Calculated properties

SmAsO4 [I41/a], -1.2% uniaxial strain along [100]; MACE-MPA-0 (machine-learned potential); energy relative to the unstrained structure: 0.856 meV/atom; applied uniaxial stress (σ > 0 for tension): -1.767 GPa
tetragonal InAlBi2 [P-4m2, tetragonal], +0.8% biaxial strain in the (001) plane; rSCAN; energy relative to the unstrained structure: 0.782 meV/atom; mean biaxial stress (tension positive): 0.441 GPa
trigonal Cd4Se3Te [P3m1, trigonal], +3% uniaxial strain along [0001]; r2SCAN; energy relative to the unstrained structure: 4.866 meV/atom; applied uniaxial stress (σ > 0 for tension): 1.752 GPa
monoclinic GeSi3O8 [C2, monoclinic], +1.2% uniaxial strain along [010]; PBEsol; longest O bond length in the first coordination shell: 1.743 Å; average transverse strain: 0.003 %